Simulation summary

[mTASK] pyrite-type SiN₂: calculated Eg = 6.6 eV